Calculated properties

Al<sub>3</sub>AsB<sub>3</sub>N<sub>5</sub> (Amm2) | PBEsol (remark: doubtful) | reciprocal of the direction-averaged inverse hole effective mass: 0.489 m_0
InAgTi2O6 (I-42m) | revTPSS | reciprocal of the direction-averaged inverse hole effective mass: 2.121 m_0
BiO<sub>6</sub>Pb<sub>2</sub>Ta (Amm2) | PBEsol | reciprocal of the direction-averaged inverse hole effective mass: 0.593 m_0
GaN<sub>6</sub>Sc<sub>5</sub> (P-6m2) | PBEsol | reciprocal of the direction-averaged inverse hole effective mass: 0.304 m_0
KS<sub>2</sub>Y (R-3m), +1.5% uniaxial strain along [11-20], other dimensions held | r²SCAN | reciprocal of the direction-averaged inverse hole effective mass: 0.631 m_0 | strain energy E<sub>s</sub>: 1.650 meV atom⁻¹ | tension-positive uniaxial stress: 1.432 GPa
LaO<sub>4</sub>YZn (I4mm) | PBE | reciprocal of the direction-averaged inverse hole effective mass: 0.712 m_0
Y4Sc2InGaN8 (Cm), -2.4% biaxial strain in the (001) plane | PBEsol | reciprocal of the direction-averaged inverse hole effective mass: 0.612 m_0 | strain energy E<sub>s</sub>: 18.96 meV atom⁻¹ | mean in-plane stress σ<sub>∥</sub> (positive = tensile): -10.07 GPa
ScGaAl2N4 (P3m1), -1% biaxial strain in the (0001) plane | PBEsol | reciprocal of the direction-averaged inverse hole effective mass: 0.799 m_0 | strain energy E<sub>s</sub>: 2.639 meV atom⁻¹ | mean in-plane stress σ<sub>∥</sub> (positive = tensile): -3.592 GPa
FH<sub>6</sub>PSi, isolated sheet | PW91 | reciprocal of the direction-averaged inverse hole effective mass: 3.339 m_0
KLi<sub>7</sub>O<sub>4</sub> (P-43m) | PBE | reciprocal of the direction-averaged inverse hole effective mass: 3.403 m_0
MoS<sub>6</sub>W<sub>2</sub>, isolated sheet, +2.4% uniaxial strain along a shortest lattice vector | PBE (remark: doubtful) | reciprocal of the direction-averaged inverse hole effective mass: 2.534 m_0
Al<sub>2</sub>LuO<sub>6</sub>Y (R32) | PBEsol | reciprocal of the direction-averaged inverse hole effective mass: 0.876 m_0